With DD-PBE0 on HSE06 geometries, we obtain for a Ge-on-La substitution (GeLa) in hexagonal lanthanum sesquioxide in P3̄m1, No. 164 (charge -2, spin 1/2, about C1 symmetry, nucleus: La with 7 O at 2.33 to 3.15 Å, 3.71 Å from the atom with the most spin) (remark: this charge is never the stable one; the isotropic part lacks core polarization) an isotropic ¹³⁹La hyperfine coupling a of 14.2 MHz and an axial ¹³⁹La hyperfine coupling b (A∥ = a + 2b) of 3.84 MHz.